Simulation summary

r2SCAN ΔSCF run on amorphous In-Zn oxide (In:Zn = 5:1), In atom (neighbours O at 2.11, 2.19, 2.24, 2.39 and 2.45 Å; H at 1.77 Å; nearest metal In at 3.30 Å; 1.77 Å from the defect) at an O vacancy holding two H (charge 0; as two H on metals; the missing O was bonded to 2 In and 1 Zn; nearest metals Zn at 1.9 Å, In at 2.2 Å, In at 2.4 Å, Zn at 3.2 Å and In at 3.4 Å) (remark: not checked against measurements; a learned potential made the glass; the structure isn't a minimum in HSE06) finished: core-level In 3d binding-energy shift (relative to its element's mean in the defect-free film) = -0.05 eV
r2SCAN+rVV10 run on clean (0001) surface of ruthenium, C atom (in C14H18Ru; bonded to H and 2 C, and to Ru of the surface; C-C 1.43 to 1.47 Å, C-surface Ru 2.19 Å) of reacted Ru(EtCp)2 (rearranged), 0.99 nm⁻² coverage (remark: other products may be lower) finished: bond length C-H = 1.08 Å, height above the adsorbate-free surface's top heavy atom = 2.2 Å
HSE06 hybrid DFT run on C-type Y2O3, V_O-N_O associate, charge +2, spin 1/2, about C1 symmetry, nucleus: O with 4 Y at 2.24 to 2.34 Å, 2.89 Å from the atom with the most spin finished: isotropic ¹⁷O hyperfine coupling a = -6.32 MHz, axial ¹⁷O hyperfine coupling b (A∥ = a + 2b) = -5.44 MHz, quadrupole coupling eQVzz/h of ¹⁷O = 0.79 MHz, field-gradient asymmetry η = 0.38, net spin on the atom (in its Voronoi cell) = 0.031 electrons, net s spin on the atom (in its PAW sphere) = 0.001 electrons
r2SCAN molecular dynamics run on Si(100)-(2×1) surface with all dimers doubly occupied by H (one per dimer atom), one impact of a neutral 25 eV Ne atom, normal-incidence trajectory, lateral offset 1.92 Å from Si (1.2 Å below top) and 0.14 Å from Si (2.5 Å below top), T = 0 K, depths from the top host atom (positive into the slab) (remark: one trajectory, not a mean) finished: distance from the projectile to its nearest atom (at 27.1 fs) = 1.22 Å, distance from the projectile to its nearest atom (at 35.1 fs) = 1.87 Å, distance from the projectile to its nearest atom (at 69.8 fs) = 2.83 Å, distance from the projectile to its nearest atom (at 105 fs) = 2.49 Å, distance from the projectile to its nearest atom (at 140.2 fs) = 2.59 Å, distance from the projectile to its nearest atom (at 175.4 fs) = 3.14 Å
GGA-PBEsol run on Pca2₁ Hf0.5Zr0.5O2 with 6.25% Sn on the cation sites, (001) thin film, 0% epitaxial strain, one Hf15Zr15Sn2O64 SQS supercell, lowest unconstrained path found for ferroelectric switching of 32 f.u. (remark: not checked against measurements) finished: switching barrier = 33.4 meV per formula unit
r2SCAN meta-GGA run on Al vacancy in the near-interface region of SiO2 on polar-face Al0.25Ga0.75N, 3.1 Å into the Al0.25Ga0.75N from interface 1, the metal face, (0001), of Al0.25Ga0.75N against SiO2, at a site bonded to 4 N, Fermi level at the VBM of Al0.25Ga0.75N, against fcc Al (remark: one site in one model; a broken-symmetry spin state; not checked against measurements) finished: formation energy (charge +1) = 8.60 eV
harmonic transition-state theory on r2SCAN+rVV10//rev-vdW-DF2 run on N2H4* → 2 NH2* on Cl-precovered Ir(111) (7.8 Cl/nm²), A = 1.03 nm² (remark: the same calculation in rev-vdW-DF2 missed its lab check on clean surfaces' barriers; the search may have missed a lower arrangement of the layer; any barrier to entering the layer is left out; the saddle is mainly another motion than the bond's breaking) finished: log10 of the reaction probability per collision from the gas (300 °C, if the layer doesn't block it) = 0.0
G0W0@ωB97X-D3(BJ)//ωB97X-D3(BJ) run on gaseous GeHCl, name: chlorogermylene (remark: not checked against measurements) finished: binding energy of occupied level 5 (counted from the highest, with levels of like energy grouped) = 24.9 eV